According to rev-vdW-DF2, a single Au adatom on bare θ-TaN(0001), ending in Ta (remark: the same calculation in r2SCAN+rVV10 missed its lab check on barriers) has a hopping diffusion barrier in the easiest direction of 0.289 eV.

At the r2SCAN+rVV10 level, H_1 on Pt(111) (remark: this method missed its lab check on barriers; the program warned about an electronic state) shows a hopping diffusion barrier in the easiest direction of 0.089 eV.

At the r2SCAN+rVV10 level, Ir_1 on Ru(10-10) (remark: this method missed its lab check on barriers; the slab's magnetism may be an artefact) shows a hopping diffusion barrier in the easiest direction of 0.611 eV, a hopping diffusion barrier in the second easiest direction of 1.377 eV and a barrier for exchange with a surface atom of 1.771 eV.

At the r2SCAN+rVV10 level, Zn_1 on Ni(111) (remark: this method missed its lab check on barriers) shows a hopping diffusion barrier in the easiest direction of 0.072 eV.

At the r2SCAN+rVV10 level, a single Cu adatom on Rh(111) with both in-plane lattice constants reduced by 3% (remark: not checked against measurements; the slab's magnetism may be an artefact) shows a hopping diffusion barrier in the easiest direction of 0.110 eV.

At the r2SCAN+rVV10 level, a single Sn adatom on Ag(111) (remark: this method missed its lab check on barriers) shows a hopping diffusion barrier in the easiest direction of 0.057 eV.

According to r2SCAN+rVV10, a lone Co adatom on the Si-alloyed Cu(111) surface, with Si in 25% of top-layer sites (remark: not checked against measurements; the added element's arrangement is assumed) has a hopping diffusion barrier in the easiest direction of 0.290 eV.

At the r2SCAN+rVV10 level, one Ir adatom on Ir(111) with substitutional Mn at x = 0.25 in the first atomic layer (remark: not checked against measurements; the program warned about an electronic state; the added element's arrangement is assumed) shows a hopping diffusion barrier in the easiest direction of 0.613 eV.

At the r2SCAN+rVV10 level, a lone Cu adatom on the Mg-alloyed W(110) surface, with Mg in 25% of top-layer sites (remark: not checked against measurements; the added element's arrangement is assumed) shows a hopping diffusion barrier in the easiest direction of 0.835 eV.

At the rev-vdW-DF2 level, a single Zn adatom on bare α-quartz SiO2(0001), closed by siloxane bridges (remark: the same calculation in r2SCAN+rVV10 missed its lab check on barriers) shows a hopping diffusion barrier in the easiest direction of 0.015 eV and a hopping diffusion barrier in the second easiest direction of 0.018 eV.

At the r2SCAN+rVV10 level, Ru_1 on Nb(100) (remark: this method missed its lab check on barriers; the program warned about an electronic state) shows a hopping diffusion barrier in the easiest direction of 1.442 eV.

At the HSE06//r2SCAN+rVV10 level, an isolated Cu adatom on single-layer MoTe2 (remark: the same calculation in r2SCAN+rVV10 missed its lab check on barriers; the program warned about an electronic state) shows a hopping diffusion barrier in the easiest direction of 0.287 eV.

At the RPBE level, a single H adatom on the bare Ti termination of TiN(111) (remark: the same calculation in r2SCAN+rVV10 missed its lab check on barriers; the program warned about an electronic state; the slab's magnetism may be an artefact) shows a hopping diffusion barrier in the easiest direction of 0.361 eV.

According to RPBE, a lone Cu adatom on two epitaxial Nb monolayers strained to the in-plane lattice of the underlying Ta(110) (remark: not checked against measurements; the added element's arrangement is assumed) has a hopping diffusion barrier in the easiest direction of 0.237 eV.

According to r2SCAN+rVV10, a single Nb adatom on a pseudomorphic monolayer Nb film on Mo(110) (remark: not checked against measurements; the added element's arrangement is assumed) has a hopping diffusion barrier in the easiest direction of 0.257 eV.

At the r2SCAN+rVV10 level, a single Rh adatom on Ti(0001) (remark: this method missed its lab check on barriers) shows a hopping diffusion barrier in the easiest direction of 0.217 eV.

According to PBEsol, a single Mo adatom on Si(111), with one F on each top Si atom (remark: the same calculation in r2SCAN+rVV10 missed its lab check on barriers; the adatom is metastable, as it's lower once it enters or rearranges the surface; it may sink or react before it hops; assumes that the spin changes freely along the path; functionals disagree on its spin; an idealized termination) has a hopping diffusion barrier in the easiest direction of 1.709 eV.

At the PBEsol level, Mn_1 on clean AlN(10-10) (remark: the same calculation in r2SCAN+rVV10 missed its lab check on barriers) shows a hopping diffusion barrier in the easiest direction of 0.324 eV and a hopping diffusion barrier in the second easiest direction of 1.424 eV.